Calculated properties

alpha-Al₂O₃, C interstitial, overall spin moment 0 μB when the defect charge is +4, 1 μB when it is +3, metastable arrangement when it is +3 by hybrid DFT (HSE06) (remark: the same atoms are lower as another defect; an unsure charge correction; such values missed their lab check) -> reorganisation energy λ for q = +4, starting at the q = +3 equilibrium geometry 1.97 eV, S (q = +4, from the q = +3 geometry) 40, effective phonon energy ħΩ in charge state +4, along the +4/+3 configuration coordinate 43 meV, effective phonon energy ħΩ in charge state +3, along the +4/+3 configuration coordinate 43 meV, PL band width W(0 K) for hole capture by the +3 state 0.77 eV
gaseous CoCl, name: cobalt monochloride by B2GP-PLYP-D3(BJ)//ωB97X-D3(BJ) (remark: not checked against measurements; spin-contaminated; an electronic state is unsure; not a one-electron transition, so may not be a spectrum's first strong band) -> vertical ionization energy 8.27 eV
CH₂C(CH)O adsorbed on the Pt (111) facet by rev-vdW-DF2 (remark: this method missed its lab check) -> ΔE_form with CH₄, H₂O and H₂ gases as the energy reference 3.43 eV
surface reaction Al(CH₃)₂(ads) + MoCl₄(ads) → Al(CH₃)₂Cl(ads) + MoCl₃(ads) on Mo(110) by harmonic transition-state theory on optB88-vdW//rev-vdW-DF2 (remark: the same calculation in rev-vdW-DF2 missed its lab check on barriers; close to its periodic image, so may depend on the cell's size; only an estimate, as no saddle converged) -> log10 of the forward rate constant in s⁻¹ at 200 °C, per site at unit coverages 5.4, log10 of the forward rate constant in s⁻¹ at 300 °C, per site at unit coverages 6.7, log10 of the forward rate constant in s⁻¹ at 400 °C, per site at unit coverages 7.5, log₁₀(k_−1/s⁻¹), reverse step, per site with θ = 1 for each reacting adsorbate, T = 300 °C 13.1
Ti₃SiC₂ (P6₃/mmc), Co interstitial by DFT (r2SCAN) -> partial charge on cobalt from Bader analysis -1.01 e, Co magnetic moment 0.85 μ_B, relaxation volume 8.2 Å^3, shortest Co-Si interatomic distance 2.17 angstrom, shortest Co-Ti interatomic distance 2.46 angstrom
bare monoclinic HfO2(001), ordered monolayer of the thiol C12H26S (R-SH → RS* + H*, R = dodecyl, H* on a surface anion), 2.53 molecules per nm², 2 per cell by optB88-vdW on rev-vdW-DF2 geometries (remark: this kind of calculation missed its lab check; such changes were mostly too negative; includes a rearrangement of the surface) -> work function change upon coating (vacuum level shift, no band bending) -0.75 eV
surface reaction RhCl(CO)₂(ads) + SiCl₃(ads) → Rh(CO)₂(ads) + SiCl₄(ads) on the Si-terminated (011) surface of MnP-type RhSi (lattice parameters b < a < c) by harmonic transition-state theory on optB88-vdW//rev-vdW-DF2 (remark: the same calculation in rev-vdW-DF2 missed its lab check on barriers; the path may rise further; only an estimate, as no saddle converged) -> log10 of the forward rate constant in s⁻¹ at 200 °C, per site at unit coverages 7.4, log10 of the forward rate constant in s⁻¹ at 300 °C, per site at unit coverages 8.7, log10 of the forward rate constant in s⁻¹ at 400 °C, per site at unit coverages 9.6, log₁₀(k_−1/s⁻¹), reverse step, per site with θ = 1 for each reacting adsorbate, T = 300 °C 13.1
oxygen vacancy (V_O) close to the interface between amorphous SiO₂ and amorphous InGaZnO₄, layer: amorphous InGaZnO₄, distance from interface 1: 3.3 Å, bonded atoms: 1 Ga + 1 In + 2 Zn by HISS (remark: one site in one model; a metastable level in HSE06; the glass itself may hold the carrier; includes a wider rearrangement of the stack; the same calculation in HSE06 missed its lab check) -> trap energy ET − EV for the +1/0 transition, with respect to the a-InGaZnO₄ valence band 3.16 eV
stepped Ir(211) with one Ir atom at a depth of 4.6 Å replaced by Ga by rev-vdW-DF2 (remark: this method missed its lab check on pure metals) -> energy change on replacing one iridium atom with gallium drawn from gaseous GaH₃ less 3/2 H₂, the removed atom going to solid iridium -1.63 eV
Si-N bond scission by aqueous H₃PO₄ in Si(OH)F₂-NHSiH₃ (a model cluster for Si3N4), associative pathway, 3 additional explicit waters, etchant concentration 1 mol/L by r2SCAN-D4/SMD//B3LYP-D4 (remark: this method missed its lab check; the change with temperature is unreliable; ωB97M-V's Si-N barriers are far below those from measured etch rates) -> log10 of the reaction rate per bond in 1/s from the Eyring equation at 80 °C with 1 M etchant 7.6, log10 of the reaction rate per bond in 1/s from the Eyring equation at 160 °C with 1 M etchant 6.7
aqueous-phase attack of the HF₂⁻ ion that cleaves the Si–N bond of Si(NH₂)(OH)₂-NH₂ (a cluster representing silicon nitride), associative pathway, 3 additional explicit waters, etchant concentration 1 mol/L by PBE0-D3(BJ)/SMD//B3LYP-D4 (remark: this method missed its lab check) -> Gibbs free energy of association of the separated reactants into the reactant complex at 25 °C -3.3 kJ/mol, ΔG_TS1 relative to the sum of the isolated reactants (Si–F bond making, T = 25 °C) 40.3 kJ/mol, ΔG of the first intermediate (adduct) vs. separated reactants at 25 °C -26.2 kJ/mol, free energy of intermediate 2 (an adduct) with respect to the isolated reactants at 25 °C -31.9 kJ/mol, Gibbs energy at 25 °C of the second transition state, where the silicon–nitrogen bond breaks, referenced to infinitely separated reactants -14.2 kJ/mol, product-complex free energy at 25 °C, referenced to the free reactants -54.3 kJ/mol
CH3CH2CH2CH3 adsorbed on Mo/Si-terminated tetragonal MoSi2(110) by rev-vdW-DF2 -> change in zero-point vibrational energy (ZPVE) upon adsorption -0.02 eV, net Bader charge of the adsorbate -0.03 e, ΔΦ (after minus before adsorption) at one adsorbate per 1.25 nm² -0.49 eV, highest unscaled harmonic adsorbate frequency ω_max 3019 1/cm